Computed values

SOGGA11 predicts that Pd2AgZn (P4/mmm) has an atomic volume of 16 Å3/atom.

GGA-PBEsol gives TaNbCrMoC$_2$ (P3m1, No. 156) (2 + 2 superlattice) a mean density of states in a window of roughly ±0.4 eV centred on E$_F$ of 0.451 states/eV per atom.

PBEsol+DMFT predicts that V$_3$Ni intermetallic (Pm$\bar{3}$n, No. 223) has a maximum dynamically screened moment of a d shell in the paramagnetic state of 0.314 μB, a maximum short-time (τ = 0) d-shell moment of 1.906 μB and a quasiparticle mass renormalization of 1.370.

GGA-PBEsol predicts that Pb$_2$SeS (R$\bar{3}$m, No. 166) (2 + 2 superlattice) has a bulk modulus B$_0$ of 57 GPa.

LDA predicts that the cesium potassium silver fluoride CsKAgF$_5$ (Pmmm, No. 47) (1 + 1 superlattice) has a mean density of states in a window of roughly ±0.4 eV centred on E$_F$ of 0.433 states/eV per atom.

HSE06 gives the copper aluminum telluride CuAlTe$_2$ (I$\bar{4}$2d, No. 122) an average electron effective mass of 0.14 m₀.

PET-OMat-S (machine-learned potential) predicts that Mg$_2$Pt$_2$AlGa intermetallic (P$\bar{3}$m1, No. 164) (2 + 2 superlattice) has a formation energy of -0.7 eV/atom.

r2SCAN+rVV10 gives 1T-MnSe$_2$ a mean density of states in a window of roughly ±0.4 eV centred on E$_F$ of 0.288 states/eV per atom, a spin polarization near the Fermi level of 74.06 % and a largest single-site spin moment (m$_{max}$) of 3.440 μB. Experimentally, MnSe2 (pyrite, Pa-3) has an ordered moment of 5 μB (for Mn).